Cs₃PtO₄(1 0 0) slab in I4/mmm, No. 139, 13.5-Å-thick slab by DFT-PBEsol → surface energy γ 0.39 J m⁻²